{"formula": "In0.5Ga0.5As (110) surface, bare before adsorption, with 11.0 × 10¹⁴ Cl atoms/cm² adsorbed", "case": "removal of one surface atom as InCl3(g), lateral cell area of 1.46 nm²", "xc": "r2SCAN+rVV10", "remark": "not checked against measurements; a rebuilt layer, which a real surface needn't reach; an upper bound; the alloy is an ordered stand-in", "removal energy of the most easily removed site found, with surface species providing any ligands [eV]": 1.34}
{"formula": "wet-etch step in which aqueous F⁻ breaks the Ge-O bond of Ge(OH)F2-OSiH3 (cluster model for SiGe oxide)", "case": "3 additional explicit H₂O, etchant at 1 mol L⁻¹, associative reaction path", "xc": "ωB97M-V/SMD//B3LYP-D4", "remark": "this method missed its lab check", "electronic energy change on forming the reactant complex from the isolated reactants [kJ/mol]": -53.9, "electronic energy of the first transition state (Ge-O bond formation) relative to the separated reactants [kJ/mol]": -54.9, "Eel(INT1, adduct) − Eel(separated reactants) [kJ/mol]": -90.3, "ΔE(TS2, H transfer) relative to separated reactants [kJ/mol]": -83.3, "electronic energy of the addition intermediate Int2 relative to the separated-reactant asymptote [kJ/mol]": -106.5, "third-transition-state electronic energy relative to separated reactants, Ge-F bond making with H transfer [kJ/mol]": -73.8}
{"formula": "bixbyite Y2O3", "case": "complex formed by Ge substituting for Y and Ge substituting for Y, charge -1, spin 1/2, on the Y site with 6 O at a mean 2.28 Å and the Y site with 6 O at a mean 2.28 Å, about C1 symmetry, nucleus: Ge with 3 O at 1.92 to 2.03 Å, part of the defect, 3.73 Å from the atom with the most spin", "xc": "r2SCAN on HSE06 geometries", "remark": "this charge is never the stable one", "⁷³Ge NQCC (eQV_zz/h) [MHz]": 61.2, "net spin within the atom's Voronoi cell [electrons]": 0.001}
{"formula": "Hf2Si2O5N2 in the amorphous state", "case": "one H2 molecule, diffusion bottleneck in a single cell, its center 1.77 Å from the closest atom of the guest-free glass, closest contact d(H–O) = 1.83 Å", "xc": "r2SCAN+rVV10", "remark": "not checked against measurements; a learned potential made the glass; bonds of the glass change; what the saddle joins is unconfirmed; the barrier is only a lower bound for its path", "activation energy for permeation, from the gas phase to the top of the easiest path through the glass [eV]": 1.65, "diffusion energy barrier ΔE_diff (top of the easiest pathway through the glass, with the lowest-energy site as zero) [eV]": 1.64, "ΔE_ZPE for the barrier to permeation [eV]": 0.17}
{"formula": "HCOOH* → COOH* + H* on Ru(0001) with 1.9 nm⁻² of preadsorbed 1,3-cyclohexadiene", "case": "1.59 nm² cell, chd: 1,3-cyclohexadiene", "xc": "optB88-vdW//rev-vdW-DF2", "remark": "the same calculation in rev-vdW-DF2 missed its lab check on clean surfaces' barriers; the clean surface's cell may differ in width", "ΔEa,app (covered − clean), with gas-phase reference states [eV]": 0.00}
{"formula": "zircon-type ZrSiO4", "case": "vacancy on the O sublattice, charge +1, spin 1/2, about Cs symmetry, nucleus: O with 1 Si at 1.63 Å and 2 Zr at 2.16 to 2.23 Å, 3.51 Å from the atom with the most spin, mean of 2 alike", "xc": "HSE06 hybrid DFT", "remark": "this charge is never the stable one", "isotropic ¹⁷O hyperfine constant A_iso [MHz]": -5.09, "¹⁷O anisotropic hfi parameter (A∥ − a)/2 [MHz]": -2.38, "e²qQ/h for ¹⁷O [MHz]": -2.45, "EFG asymmetry parameter η": 0.72, "net spin within the atom's Voronoi cell [electrons]": 0.025, "Ns↑ − Ns↓ in the atom's PAW sphere [electrons]": 0.001}
{"formula": "R3m γ-InSe with 2% N_Se (N concentration 3.4×10²⁰ cm⁻³)", "case": "bulk vdW solid, neutral dopant array, 3-fold In-coordinated site in the lower half of the layer (z), undoped-host lattice parameters from r2SCAN+rVV10, site point group 3m, SOC off", "xc": "TASK on r2SCAN+rVV10 geometries", "remark": "not checked against measurements; another form is close in energy, and other methods may prefer it; its carriers are neither clearly free nor bound; the valence band edge is ill-defined", "calculated ⟨E⟩ − Ev of the minority-spin impurity band in the bandgap [eV]": 0.14, "calculated E_bottom(in-gap impurity band, minority spin) − E_VBM [eV]": 0.09, "calculated upper edge of the minority-spin impurity band in the gap, measured from the valence band maximum [eV]": 0.22, "filling fraction of the minority-spin dopant-induced band in the bandgap [%]": 2, "fraction of the minority-spin in-gap impurity band localized on N [%]": 36, "total projected weight on N's neighbors of the in-gap impurity states in the minority spin channel [%]": 9}
{"formula": "reaction of TiI4 with HBr to form TiBrI3 and HI in the gas phase", "xc": "transition-state theory with Eckart tunneling on CCSD(T)//ωB97X-D3(BJ)", "remark": "the same calculation in ωB97M-V missed its lab check on rates; its basis overbinds saddles with such heavy atoms, so the barrier is probably too low", "log10 rate constant (cm3 molecule-1 s-1, 100 °C, high-P limit)": -20.2, "log10 rate constant (cm3 molecule-1 s-1, 200 °C, high-P limit)": -18.5, "log10 rate constant (cm3 molecule-1 s-1, 300 °C, high-P limit)": -17.3, "log10 rate constant (cm3 molecule-1 s-1, 400 °C, high-P limit)": -16.4}
{"formula": "ordered AlSb0.125As0.875", "sg": "F-43m", "case": "Te substituting for Sb, ordered alloy", "xc": "r2SCAN with HSE06 band edges + a hydrogenic model with r2SCAN's band mass", "remark": "this method missed its lab check", "(+/0) defect level above the top of the valence band [eV]": 1.62, "(+/0) defect level below the bottom of the conduction band [eV]": 0.03}
{"formula": "pristine (2×2) adatom–rest-atom Si(111) slab after HCl adsorption at 3.9 per nm²", "case": "lateral cell area of 1.53 nm²", "xc": "r2SCAN+rVV10", "remark": "a rebuilt layer, which a real surface needn't reach; from a provisional projection", "mean Cl-Si ICOHP for added chlorine bonded to 1 Si [eV]": -6.88, "mean Cl-Si bond order (ICOBI) for added Cl bonded to 1 Si": 0.88}
{"formula": "Ga2O3 in the amorphous state", "case": "O atom (bonded to 3 Ga; 2.92 Å from the defect) at an O vacancy holding one H (charge -1; as H on metal; the missing O was bonded to 3 Ga; nearest metals Ga at 1.6 Å, Ga at 1.9 Å, Ga at 2.1 Å, Ga at 3.2 Å and Ga at 3.4 Å)", "xc": "r2SCAN meta-GGA", "remark": "not checked against measurements; a learned potential made the glass; metals trap two of the electrons; without the cell's charged background, about 0.2 eV higher per unit of positive charge; with the core hole its sign may differ", "initial-state contribution to the O 1s binding energy shift from the average over O atoms in the defect-free film [eV]": -0.04, "O 1s binding energy shift in the initial-state approximation, relative to the same atom without the defect [eV]": -0.15}
{"formula": "bare Cu(110)", "case": "ordered monolayer of the amine C18H39N (R-NH2 → RNH2*, R = octadecyl), 3.72 molecules per nm², 1 per cell", "xc": "optB88-vdW on rev-vdW-DF2 geometries", "remark": "not checked against measurements; a thicker slab binds a little more weakly", "average reaction energy per adsorbate (uncoated surface and gas as reference, negative = favourable) [eV]": -2.84}
{"formula": "aqueous Zn-Te scission with HBr as the etching species (Zn(OH)(H2O)2-TeH cluster for ZnTe)", "case": "via initial addition of the incoming ligand to the metal, 1 M etchant as a preformed complex, 3 added explicit waters", "xc": "LC-ωPBE-D3(BJ)/SMD//B3LYP-D4", "remark": "this method missed its lab check; includes the metal's uptake of water; the metal may hold too few waters", "ΔG of the reactant complex vs. separated reactants (25 °C) [kJ/mol]": -55.2, "G_rel of the 1st TS (forming Zn–Br bond, 25 °C, zero at separated reactants) [kJ/mol]": -41.8, "Gibbs energy with respect to the infinitely separated reactants of the intermediate with the bond intact and a new group other than water coordinated to the metal at 25 °C [kJ/mol]": -73.8, "Gibbs free energy of TS2 (Zn–Te bond cleavage) relative to the separated reactants at 25 °C [kJ/mol]": -23.4, "Gibbs free energy of the product complex relative to the separated reactants at 25 °C [kJ/mol]": -31.5}
{"formula": "monoclinic ZrO2", "case": "complex formed by Sc substituting for Zr and Ge substituting for Zr, charge 0, spin 1/2, about C1 symmetry, nucleus: Zr with 7 O at 2.04 to 2.32 Å, 3.68 Å from the atom with the most spin", "xc": "HSE06 hybrid DFT", "remark": "a lower, rearranged state exists", "CQ(⁹¹Zr) [MHz]": -30.1, "EFG asymmetry parameter η": 0.31, "net spin within the atom's Voronoi cell [electrons]": -0.001, "Ns↑ − Ns↓ in the atom's PAW sphere [electrons]": -0.001, "atomic d spin population ρd (PAW sphere) [electrons]": -0.001}
{"formula": "reaction Al(C2H5)2(Cp)* → Al(C2H5)2* + (Cp)* on Al/Cu-terminated η2-CuAl(001) (axes b < c < a)", "xc": "harmonic transition-state theory on r2SCAN+rVV10//rev-vdW-DF2", "remark": "the same calculation in rev-vdW-DF2 missed its lab check on barriers", "log₁₀(k_−1/s⁻¹), reverse step, per site with θ = 1 for each reacting adsorbate, T = 300 °C": 6.9, "log10 of the reactive uptake coefficient per gas-surface collision at T = 300 °C": 0.0}
{"formula": "CuBr surface with (110) orientation", "case": "reaction Cu* + Br* + 2 NH3(g) → Cu vacancy + CuBr(NH3)2(g) at a top Cu atom (originally bonded to 3 Br), lateral cell area of 1.78 nm²", "xc": "RPBE//r2SCAN+rVV10", "remark": "not checked against measurements; the whole slab distorted, so it may not be the real surface", "energy change of the overall reaction per etched atom [eV]": -0.07}
{"formula": "reaction Al(CH3CH(CH2)CH3)2I* → Al(CH3CH(CH2)CH3)I* + CH3CH(CH2)CH3* on Al/Cu-terminated θ-CuAl2(101)", "xc": "rev-vdW-DF2", "remark": "this method missed its lab check", "intrinsic activation energy of the surface step, from the adsorbed reactant [eV]": 0.22, "saddle-point energy with respect to the gaseous reactant [eV]": -1.27}
{"formula": "amorphous gallium-zinc oxide (1:2 Ga:Zn)", "case": "O atom (bonded to 1 Ga and 3 Zn; 3.74 Å from the defect) at interstitial H (charge -1; as a hydroxyl; nearest metals Zn at 2.4 Å, Ga at 2.6 Å, Zn at 2.6 Å, Ga at 2.6 Å and Zn at 3.0 Å)", "xc": "LAK on r2SCAN geometries", "remark": "such values missed their lab check; a learned potential made the glass; metals trap two of the electrons, and in HSE06 such forms are almost never as stable as charge +1", "¹⁷O quadrupolar coupling constant C_Q [MHz]": 2.09}
{"formula": "in-layer Mo interstitial in free-standing MoSi2N4 monolayer", "xc": "HSE06 hybrid DFT", "remark": "the same atoms are lower as another defect; such sites, shapes and spins missed their lab check", "total spin magnetisation (q = +2) [μ_B]": 0.0, "total spin magnetisation (q = +1) [μ_B]": 1, "total spin magnetisation (q = 0) [μ_B]": 0.0, "total spin magnetisation (q = -1) [μ_B]": 1}
{"formula": "bare Ir(111)", "case": "C atom (bonded to 3 H and N) of intact adsorbed HNEtMe, coverage 0.98 per nm²", "xc": "r2SCAN+rVV10", "length of the shortest carbon–hydrogen bond [Å]": 1.09, "C-H bond length (max) [Å]": 1.10, "carbon–nitrogen bond length [Å]": 1.48, "height above the topmost non-hydrogen atom of the adsorbate-free surface [Å]": 3.0}
{"formula": "a-InGaZnO (In:Ga:Zn = 2:3:1)", "case": "O atom (bonded to 2 In and 1 Ga; 3.74 Å from the defect) at an O vacancy (charge 0; the missing O was bonded to 1 In and 2 Ga; nearest metals Ga at 1.6 Å, In at 1.7 Å, Ga at 2.8 Å, Ga at 3.2 Å and Ga at 3.6 Å)", "xc": "HSE06 on r2SCAN geometries", "remark": "such values missed their lab check; a learned potential made the glass; includes a lasting rearrangement of the glass", "¹⁷O quadrupolar coupling constant C_Q [MHz]": 5.64}
{"formula": "Ta-doped β-Ga2O3 (C2/m, 8.33% of Ga sites substituted, 3.2×10²¹ cm⁻³)", "case": "periodic neutral impurity centers of C1h symmetry, 6 O in the first coordination shell, pristine r2SCAN lattice vectors, non-SOC calculation", "xc": "HSE06 on r2SCAN geometries", "remark": "not checked against measurements; unreliable, as the coarse k-mesh may polarize the carriers falsely; dopant states pin the Fermi level, so the carrier count is an estimate", "Ev(minority spin) − Ev(majority spin) [eV]": 0.005, "difference in conduction band edge energy between spin channels (minority minus majority) [eV]": -0.110}
{"formula": "amorphous InGaZnO4 (cooled at 3 K/ps)", "case": "O atom (bonded to 2 Ga and 2 Zn; 2.71 Å from the defect) at interstitial H (charge -1; as H on metal; nearest metals Zn at 1.6 Å, Ga at 1.7 Å, Zn at 3.0 Å, Ga at 3.2 Å and In at 3.3 Å)", "xc": "r2SCAN meta-GGA", "remark": "such values missed their lab check; a learned potential made the glass; usually not the lowest form at this charge; the sign means little, as η is near 1", "¹⁷O quadrupolar coupling constant C_Q [MHz]": 2.36, "EFG asymmetry parameter η": 0.98}
{"formula": "Ti5Si3", "sg": "P6_3/mcm", "case": "N bound to the Ti vacancy, energetically preferred Ti site, 5 Ti in the coordination shell of N", "xc": "r2SCAN meta-GGA", "net Bader charge of nitrogen [e]": -1.68, "Bader atomic volume of nitrogen [Å³]": 12.9}
{"formula": "gas-phase protolysis Hf(N(CH3)2)4 + (CH3)3CNH2 → Hf((CH3)3CNH)(N(CH3)2)3 + HN(CH3)2", "xc": "ωB97M-V//ωB97X-D3(BJ)", "remark": "this method missed its lab check on activation energies", "ΔH‡(298 K) relative to separated reactants on the singlet surface [kJ/mol]": -0.4}
{"formula": "C at an interstitial site near the interface between (0001)-oriented 4H-SiC and its Al2O3 overlayer", "case": "3.1 Å into the amorphous Al2O3 from interface 1, the Si face, (0001), of 4H-SiC against Al2O3, bonded to 1 Al + 2 O at charge +2, bonded to 4 Al at charge -4, Fermi level at the VBM of 4H-SiC, against graphite", "xc": "r2SCAN meta-GGA", "remark": "one site in one model; includes a wider rearrangement of the stack; the defect moves or rebonds away from this site; not converged with the cell's size; its depth differs with its charge; not checked against measurements", "E^f (q = -4) [eV]": 9.69}
{"formula": "amorphous La2Si2O7", "case": "one Ar atom, at one cell's lowest site, centred 2.63 Å from the nearest atom of the undisturbed glass, closest contact Ar to O 2.80 Å", "xc": "r2SCAN+rVV10", "remark": "not checked against measurements; a learned potential made the glass", "gas insertion energy E_ins (w.r.t. the free gas, negative for binding) [eV]": 0.13, "zero-point energy correction to the solution energy [eV]": 0.02}
{"formula": "amorphous In-Ga-Zn oxide (In:Ga:Zn = 4:2:3)", "case": "In atom (with a share of the trapped electrons; neighbours O at 2.09, 2.10 and 2.15 Å; nearest metal In at 2.88 Å; 1.86 Å from the defect) at an O vacancy with one H 2.8 Å away (charge -1; as H on metal; the missing O was bonded to 3 In; the metals nearest to the vacant site are In at 1.9 Å, In at 2.0 Å, In at 2.5 Å, In at 3.1 Å and In at 3.2 Å)", "xc": "r2SCAN meta-GGA", "remark": "a learned potential made the glass; metals trap two of the electrons, and in HSE06 such forms are almost never as stable as charge +1", "increase in s-electron count within the atomic sphere relative to the same atom without the defect": 0.11}
{"formula": "gas-phase dissociative electron attachment e⁻ + MoCl(NCMe)2 → MoCl(NCMe)⁻ (rearranged) + MeCN", "case": "NCMe: acetonitrile", "xc": "CCSD(T)//ωB97X-D3(BJ)", "remark": "not checked against measurements; some of this molecule's thresholds have a large triples correction", "0 K thermochemical threshold energy [eV]": 0.36}
{"formula": "TiF3-NH2 + H2O2 reaction (aq, Ti–N cleavage, O–O retained, cluster model of oxidized Ti nitride surface)", "case": "3 additional explicit waters, etchant concentration 1 mol/L, via initial coordination of the entering group to the metal", "xc": "PBE0-D3(BJ)/SMD//B3LYP-D4", "remark": "this method missed its lab check; the metal has fewer neighbors than in many solids, so may react far more easily than its film; the metal may hold too few waters; ωB97M-V's barriers on metals are below measured ones", "free energy of activation ΔG_act (25 °C, max. rise from reactants or any prior minimum) [kJ/mol]": 40.3, "lg(k/s⁻¹) per bond from Eyring theory at 25 °C and c(etchant) = 1 mol/L": 5.7}
{"formula": "reaction CN* → C* + N* on Sc/Si-terminated ScSi(010) (axes c < a < b)", "xc": "RPBE//rev-vdW-DF2", "remark": "not checked against measurements", "ΔrE for separately adsorbed species [eV]": 1.39}
{"formula": "Co_1 on Rh(110)", "xc": "GGA-PBEsol", "closest Rh separation at the diffusion saddle point (lowest-barrier hop) [Å]": 2.29, "saddle-point height over the outermost atom of the clean surface, lowest-energy hopping path [Å]": 1.03, "q_Bader at the saddle point of the easiest hop [e]": 0.29, "absolute value of the Hirshfeld-projected spin moment on the adatom, easiest-hop TS [μ_B]": 2.09}